Calculated properties

We ran r²SCAN with semicore states on an O atom (bonded to 1 In and 2 Ga at 1.83 to 2.06 Å) in amorphous mixed oxide of indium, gallium and zinc in the atomic proportions 2:2:1 (defect-free, melt-quenched sample 4) (remark: such values missed their lab check; a learned potential made the glass) and found that its quadrupole coupling C_Q of ¹⁷O is 5.42 MHz.
We ran CCSD(T)//PBE0-D3(BJ) on the gas-phase reaction AlH(CH3)2 → Al(CH2)(CH3) + H2 (remark: the same calculation in ωB97M-V missed its lab check on main-group barriers) and found that its activation enthalpy at 298 K (one step) is 286.7 kJ/mol.
When the gas-phase dissociative electron attachment e⁻ + MeCH=NH → CH3CHN⁻ + H (parent molecule: ethanimine) is calculated with B2GP-PLYP-D3(BJ)//ωB97X-D3(BJ) (remark: not checked against measurements), the thermochemical threshold energy at 0 K is 3.14 eV.
We ran LAK ΔSCF on r²SCAN geometries on an O atom (neighbours Zn at 1.85 Å (which has 4 O), In at 2.09 Å (5 O), In at 2.19 Å (4 O), Zn at 2.42 Å (4 O); 2.55 Å from the defect) at an O vacancy holding one H (charge +1; as H on metal; the missing O was bonded to 2 In and 1 Zn; nearest metals In at 1.9 Å, In at 2.2 Å, Zn at 3.0 Å, Ga at 3.2 Å and In at 3.7 Å) in amorphous mixed oxide of indium, gallium and zinc in the atomic proportions 3:1:1 (remark: not checked against measurements; a learned potential made the glass; includes a lasting rearrangement of the glass; without the cell's charged background, about 0.2 eV higher per unit of positive charge) and found that its core-level O 1s binding-energy shift (relative to its element's mean in the defect-free film) is 0.19 eV.
When the gas-phase dissociative electron attachment e⁻ + SiFCl2Br → SiCl2Br⁻ + F is calculated with B2GP-PLYP-D3(BJ)//ωB97X-D3(BJ) (remark: not checked against measurements), the thermochemical threshold energy at 0 K is 3.54 eV.
When an O vacancy (charge +1; the missing O was bonded to 1 In, 1 Ga and 1 Zn; nearest metals Ga at 1.8 Å, In at 2.3 Å, Zn at 2.6 Å, Ga at 3.4 Å and Zn at 3.5 Å) in amorphous In-Ga-Zn oxide (In:Ga:Zn = 2:1:1) is calculated with LAK on r²SCAN geometries (remark: not checked against measurements; a learned potential made the glass; it may ionize in a larger cell; this form is never the stable one in HSE06), the standard deviation of the whole ESR pattern from In, Ga and H hyperfine splittings is 87.5 mT, the standard deviation of the whole ESR pattern from In, Ga and H hyperfine splittings (without the nucleus that adds most) is 44.3 mT and the participation ratio of the spin (as a share of a cell of about 170 atoms) is 0.045.
When P21/c HfO<sub>2</sub> with 6.25% of the cations replaced by Y, charge-balanced by O vacancies at 1.56% site concentration (zero external stress, random alloy modelled by one Hf<sub>30</sub>Y<sub>2</sub>O<sub>63</sub> SQS) is calculated with LDA (remark: not checked against measurements), the mean optical permittivity is 4.91.
We ran r²SCAN-D4//ωB97X-D3(BJ) on the gas-phase dissociative electron attachment e⁻ + ZnEtF → ZnEt + F⁻ (remark: not checked against measurements) and found that its thermochemical threshold energy at 0 K is 2.15 eV.